harmonic transition-state theory on optB88-vdW//rev-vdW-DF2 predicts that the decomposition of surface-bound CH3OH to surface-bound CH2OH and H on Ru(0001) with 5.9 coadsorbed Cl atoms per nm² (surface cell area 1.02 nm²) (remark: the same calculation in rev-vdW-DF2 missed its lab check on clean surfaces' barriers; any barrier to entering the layer is left out) has a log10 of the reactive sticking coefficient at 300 °C, neglecting site blocking by the layer of -3.6.
harmonic transition-state theory on r2SCAN+rVV10//rev-vdW-DF2 gives the reaction Rh(CH2CHCH2)(CO)2* → Rh(CH2CHCH)(CO)2* + H* on Si-terminated MnP-type RhSi(011) (axes b < a < c) precovered with 7.6 I per nm² (1.58 nm² cell) (remark: the same calculation in rev-vdW-DF2 missed its lab check on clean surfaces' barriers; the layer rearranges into a higher form than its reference, and a lower one may exist; only an estimate, as no saddle converged; may be too fast, as any rise to the separated fragments isn't counted) a log10 of the reactive sticking coefficient at 300 °C, neglecting site blocking by the layer of -27.6.
harmonic transition-state theory on optB88-vdW//rev-vdW-DF2 gives the reaction Rh(cod)(Cp)* → Rh(cyclo[CCH2CH2CHCHCH2CH2CH])(Cp)* + H* on Rh(211) precovered with 7.9 O per nm² (1.78 nm² cell, cod: 1,5-cyclooctadiene) (remark: the same calculation in rev-vdW-DF2 missed its lab check on clean surfaces' barriers; the barrier may be too high, as the path starts above the reactants' lowest state; the layer rearranges into a higher form than its reference, and a lower one may exist; may be too fast, as any rise to the separated fragments isn't counted) a log10 of the reactive sticking coefficient at 300 °C, neglecting site blocking by the layer of -3.8.
harmonic transition-state theory on optB88-vdW//rev-vdW-DF2 predicts that the decomposition of surface-bound MoO2F2 to surface-bound MoO2F and F on Mo(110) with 10.7 coadsorbed O atoms per nm² (surface cell area 1.12 nm²) (remark: the same calculation in rev-vdW-DF2 missed its lab check on clean surfaces' barriers; the layer has a lower arrangement that the search missed; the layer rearranges into a higher form than its reference, and a lower one may exist) has a log10 of the reactive sticking coefficient at 300 °C, neglecting site blocking by the layer of 0.0.
harmonic transition-state theory on RPBE//rev-vdW-DF2 predicts that the reaction HI* → H* + I* on Ir(111) precovered with 1.9 (MeCp) per nm² (surface cell area 1.61 nm²) (remark: any barrier to entering the layer is left out; the saddle is mainly another motion than the bond's breaking) has a log10 of the reactive sticking coefficient at 300 °C, neglecting site blocking by the layer of -7.0.
harmonic transition-state theory on RPBE//rev-vdW-DF2 gives Ni(CH2CHCH2)2* → Ni(CH2CHCH2)* + CH2CHCH2* on CH3-precovered (5.2 nm⁻²) Ni/Si-terminated NiSi(111) (surface cell area 1.16 nm²) (remark: the saddle has no imaginary mode on a rigid slab; the surface itself rearranges; the layer rearranges into a higher form than its reference, and a lower one may exist; getting through the layer probably has a higher barrier; the saddle is mainly another motion than the bond's breaking; may be too fast, as any rise to the separated fragments isn't counted) a log10 of the reactive sticking coefficient at 300 °C, neglecting site blocking by the layer of -29.0.